Calculated properties

Task: estimate the r2SCAN with half a core hole result for an O atom (neighbours Ga at 1.89 Å (which has 4 O), Zn at 1.99 Å (4 O), Zn at 2.02 Å (4 O), Ga at 2.08 Å (5 O)) in non-crystalline InGaZnO4 formed by cooling at 270 kelvin per picosecond (defect-free, quenched sample 8, 1 eV broadening, energy scale calibrated to ZnO's measured peak) (remark: not checked against measurements; a learned potential made the glass).
Answer: O K-edge XAS peak cross-section (1st of 3 peaks) 1.22 Mb, O K-edge XAS peak cross-section (peak 2 of 3) 0.94 Mb and O K-edge absorption cross section at the 3rd of 3 peaks 0.81 Mb

Q: What does r2SCAN+rVV10//rev-vdW-DF2 give for the reaction CH3CH2OH* → CH3CHOH* + H* on Ru(0001) precovered with 2.9 tmm per nm² (1.02 nm² cell, tmm: trimethylenemethane) (remark: not checked against measurements)?
A: The reaction energy with each species adsorbed separately is 0.23 eV.

Q: What does r2SCAN with HSE06 band edges give for Ru on Zn's site in wurtzite ZnO (P63mc) (remark: less sure for a partly filled d or f shell; the host's gap may be too narrow)?
A: The (+/2+) thermodynamic transition level above the valence band edge is 1.84 eV and the (+/2+) thermodynamic transition level below the conduction band edge is 0.71 eV.

Task: estimate the r2SCAN+rVV10 result for AsH3/freestanding 1L-MoS2 with V_S in the top S plane at a concentration of 1 per 16 sites of that plane (coverage 0.72 per nm², intact).
Answer: Bader charge on the adsorbate (net, positive for electron loss) 0.01 e and vacuum energy level shift on adsorption -0.06 eV

Q: What does harmonic transition-state theory on RPBE//rev-vdW-DF2 give for the reaction Rh(acac)3* → Rh(CH3C(O)CHC(CH2)O)(acac)2* + H* on Rh(211) precovered with 4.5 Si per nm² (1.78 nm² cell, acac: acetylacetonate) (remark: may be too fast, as any rise to the separated fragments isn't counted; the reactant is unbound in this method, so this means little)?
A: The lg(k_fwd/s⁻¹) at 200 °C is 7.6, the lg(k_fwd/s⁻¹) at 300 °C is 8.5 and the lg(k_fwd/s⁻¹) at 400 °C is 9.2.

Q: What does HISS give for Y(Hf)–H(i) in monoclinic hafnium oxide (P21/c) (net spin 1 μB at charge +1 and 0 μB at charge 0) (remark: such values missed their lab check)?
A: The accepting-mode phonon energy ħΩ for charge state +1, along the +1/0 configuration coordinate is 26 meV, the Franck–Condon shift dFC in charge state 0, from the geometry of charge state +1 is 1.49 eV, the Huang–Rhys factor on the q = 0 potential energy surface, starting from the q = +1 structure is 46, the accepting-mode phonon energy ħΩ for charge state 0, along the +1/0 configuration coordinate is 28 meV and the FWHM at 0 K of the luminescence from electron capture by a centre of charge +1 is 0.55 eV.

Task: estimate the r2SCAN ΔSCF on HSE06 geometries result for an added N atom (bonded to 2 Ga at 1.90 Å, 1 Al at 1.90 Å and 1 Zn at 2.06 Å; 0.9 Å into the amorphous InGaZn4O7 from the interface) at an O vacancy with added N (charge -1; 0.9 Å into the amorphous InGaZn4O7 from the interface) in a stack of amorphous Al2O3 on an amorphous InGaZn4O7 substrate (remark: atoms' shifts narrowly missed their lab check; one small model of the interface).
Answer: N 1s peak position (binding energy, amorphous InGaZn4O7 VBM at zero, calibrated to one experimental peak) 394.73 eV

Q: What does harmonic transition-state theory on RPBE//rev-vdW-DF2 give for the reaction SiH3N(CH3)2* → SiH2N(CH3)2* + H* on Si-terminated Mo3Si(110) precovered with 3.7 N(CH3)2 per nm² (1.35 nm² cell) (remark: the layer rearranges into a higher form than its reference, and a lower one may exist; the search may have missed a lower arrangement of the layer; may be too fast, as any rise to the separated fragments isn't counted)?
A: The lg(k_fwd/s⁻¹) at 200 °C is 12.1, the lg(k_fwd/s⁻¹) at 300 °C is 12.4 and the lg(k_fwd/s⁻¹) at 400 °C is 12.5.

Task: estimate the HSE06 result for Al on Si's site next to Sn on Si's site in α-quartz SiO2 (P3221) (net spin 0 μB at charge -1 and 1 μB at charge -2) (remark: the same atoms are lower as another defect; the pair isn't bound at some charges; such energies were too low in their lab check).
Answer: Franck-Condon photoionization energy for electron release from charge -2 2.51 eV and vertical emission energy for radiative hole capture at charge state -2 5.31 eV

Q: What does HSE06 on r2SCAN geometries give for the O atom (of those within 4 Å) whose 1s level changes most at an O vacancy (charge 0) in amorphous In-Ga-Zn oxide (In:Ga:Zn = 5:1:3) (remark: such values missed their lab check; a learned potential made the glass; some sites may ionize in a larger cell; some sites aren't minima in HSE06)?
A: The average absolute ¹⁷O quadrupole coupling constant C_Q for 21 sites is 4.32 MHz, the smallest absolute ¹⁷O quadrupole coupling constant C_Q among 21 sites is 1.91 MHz, the ¹⁷O C_Q magnitude (max of 21 sites) is 6.55 MHz, the 1σ scatter of absolute ¹⁷O C_Q values over 21 sites is 1.26 MHz, the ¹⁷O NMR quadrupolar coupling magnitude abs(C_Q), averaged over the 6 sites with 2 O–In and 1 O–Ga bonds each is 5.10 MHz and the ¹⁷O NMR quadrupolar coupling magnitude abs(C_Q), averaged over the 5 sites with 3 O–In and 1 O–Zn bonds each is 3.71 MHz.

Q: What does r2SCAN+rVV10 give for a gain peak (mostly the Si-H stretch of SiH2 bonded to two Si) in the infrared difference spectrum (after less before, reacting groups only, field normal to the surface, 20 cm-1 line width) of the step Si2H6(g) → Si2H5* + H* (at the two atoms of one dimer (bare Si and bare Si)) on clean Si0.75Ge0.25(001)-2×1 (2.4 nm² cell) (remark: not checked against measurements; the product may have lower forms)?
A: The IR intensity gain per cell, expressed as a single line of equal peak height is 7.8 km/mol.

Q: What does HSE06 on r2SCAN geometries give for an O atom (bonded to 3 In; 2.78 Å from the defect) at an O vacancy holding two H (charge +2; as one H on metal and a hydroxyl; the missing O was bonded to 2 In and 1 Ga; nearest metals Ga at 1.9 Å, In at 2.2 Å, In at 2.2 Å, In at 3.4 Å and In at 3.7 Å) in amorphous indium-gallium oxide (2:1 In:Ga) (remark: such values missed their lab check; a learned potential made the glass)?
A: The electric quadrupole coupling constant C_Q of the O-17 nucleus is 3.92 MHz.